First-principles data

LaAg2Si2 (100) (space group I4/mmm, No. 139), 8.5 Å film
functional: PET-OMat-S (machine-learned potential)
surface energy: 1.18 J/m²

AgCu4Al2 (100) (space group I4/mmm, No. 139), 4.5 Å film
functional: PET-OMat-S (machine-learned potential)
surface energy: 1.44 J/m²

PtNi4CuAl4 (010) (space group Amm2, No. 38), 3.8 Å film
functional: r2SCAN
surface energy: 2.00 J/m²

AuSn (110) (space group Pnma, No. 62), 9.9 Å film
functional: r2SCAN
surface energy: 0.55 J/m²

Ru2ZnAl3 (101) (space group P4/mmm, No. 123), 11.7 Å film
functional: HISS+SOC
remark: doubtful: it includes the strain energy of another functional's geometry
surface energy: 2.56 J/m²

La3AgO6 (110) (space group P2/m, No. 10), 9.5 Å film
functional: HSEsol
remark: doubtful: it includes the strain energy of another functional's geometry
surface energy: 0.75 J/m²

RbGdO2 (11-20) (space group R-3m, No. 166), 7.0 Å film
functional: LDA
remark: doubtful: it includes the strain energy of another functional's geometry
surface energy: 1.02 J/m²

Mg4Au5Al (110) (space group P4/mmm, No. 123), 9.2 Å film
functional: PBEsol
surface energy: 0.93 J/m²

WMoRu6 (space group P-3m1), (10-11) surface, 8.3 Å film
functional: HSE06
remark: doubtful: it includes the strain energy of another functional's geometry
surface energy: 3.13 J/m²

CaCu2In (001) (space group Pmma, No. 51), 7.2 Å film
functional: PBEsol
surface energy: 0.74 J/m²

Rh5Cu (101) (space group P4/mmm, No. 123), 5.2 Å film
functional: r2SCAN+SOC
remark: doubtful: it includes the strain energy of another functional's geometry
surface energy: 2.46 J/m²

BaIrGa2 (10-10) (space group P6_3/mmc, No. 194), 3.7 Å film
functional: PBEsol
surface energy: 1.10 J/m²

CoCu3Al (110) (space group I4mm, No. 107), 5.6 Å film
functional: LDA
remark: doubtful: it includes the strain energy of another functional's geometry
surface energy: 1.89 J/m²

ZnSnAsSb (010) (space group Cc, No. 9), 12.9 Å film
functional: LDA
remark: doubtful: it includes the strain energy of another functional's geometry
surface energy: 0.70 J/m²

Ni7In3 (100) (space group C2/m, No. 12), 6.5 Å film
functional: HSE06
remark: doubtful: it includes the strain energy of another functional's geometry
surface energy: 1.46 J/m²

Ba2NiO4 (001) (space group I4/mmm, No. 139), 6.4 Å film
functional: PBEsol
surface energy: 0.31 J/m²

Cd3Se2Te (010) (space group Cc, No. 9), 11.4 Å film
functional: r2SCAN
surface energy: 0.29 J/m²

Pd5Ag2 (001) (space group C2/c, No. 15), 3.6 Å film
functional: EAM (force field)
surface energy: 1.70 J/m²

SmSeO3Cl (010) (space group Pnma, No. 62), 7.1 Å film
functional: MACE-MPA-0+D3(BJ) (machine-learned potential)
surface energy: 0.52 J/m²

Hf3N4 (11-20) (space group R-3m, No. 166), 5.1 Å film
functional: PET-OMat-S (machine-learned potential)
surface energy: 2.22 J/m²

ordered Hf0.5Ti0.5NbGe (100) (space group I4mm, No. 107), 5.7 Å film
functional: PET-OMat-S (machine-learned potential)
surface energy: 2.02 J/m²

LuCuCoP2 (100) (space group I-4m2, No. 119), 7.5 Å film
functional: LDA
remark: doubtful: it includes the strain energy of another functional's geometry
surface energy: 1.79 J/m²

MgAgInSe3 (010) (space group Cm, No. 8), 8.5 Å film
functional: PET-OMat-S+D3(BJ) (machine-learned potential)
surface energy: 0.48 J/m²

Fr2NbBr6 (111) (space group Fm-3m, No. 225), 12.4 Å film
functional: r2SCAN
surface energy: 0.08 J/m²

CoFe (110) (space group Pm-3m, No. 221), 4.0 Å film
functional: PBEsol
surface energy: 2.58 J/m²

Hf2TiCrN4 (100) (space group I-4m2, No. 119), 6.6 Å film
functional: r2SCAN+rVV10
remark: doubtful: it includes the strain energy of another functional's geometry
surface energy: 1.68 J/m²

SrIn5 (10-10) (space group P6/mmm, No. 191), 13.4 Å film
functional: LDA
remark: doubtful: it includes the strain energy of another functional's geometry
surface energy: 0.86 J/m²

RbGeF2Cl (010) (space group P2_1/m, No. 11), 9.0 Å film
functional: HISS
remark: doubtful: it includes the strain energy of another functional's geometry
surface energy: 0.12 J/m²

AgSO4 (100) (space group I-4, No. 82), 5.9 Å film
functional: r2SCAN
surface energy: 0.21 J/m²

AgBiF4 (110) (space group I4_1md, No. 109), 10.8 Å film
functional: LDA
remark: doubtful: it includes the strain energy of another functional's geometry
surface energy: 0.41 J/m²

ordered ScPtGa1.5Al0.5 (010) (space group Cm, No. 8), 10.5 Å film
functional: r2SCAN+SOC
remark: doubtful: it includes the strain energy of another functional's geometry
surface energy: 1.68 J/m²

BaAu3Bi3 (space group P63/m), (0001) surface, 4.8 Å film
functional: PET-MAD-S 1.6 (machine-learned potential)
surface energy: 0.53 J/m²